| Compound | System | Method | Remark | Initial-state O 1s core-level binding energy shift relative to the O average in the defect-free film [eV] | Initial-state ΔBE(O 1s) vs. the same atom without the defect [eV] |
|---|---|---|---|---|---|
| amorphous InGaZnO4 (cooled at 3 K/ps) | O atom (bonded to 3 In and 1 Ga; 3.86 Å from the defect) at an O vacancy (charge 0; the missing O was bonded to 2 In, 1 Ga and 1 Zn; nearest metals Zn at 1.5 Å, In at 1.9 Å, Ga at 2.1 Å, In at 3.0 Å and Ga at 3.6 Å) | r2SCAN | not checked against measurements; a learned potential made the glass; includes a lasting rearrangement of the glass; with the core hole its sign may differ | -0.01 | -0.06 |